Computed values

r²SCAN predicts that neptunium (Np) (space group P4/nmm) (+2% biaxial strain in the (001) plane) has a min. optical phonon freq. at Γ (imag. as negative) of 75.38 cm⁻¹.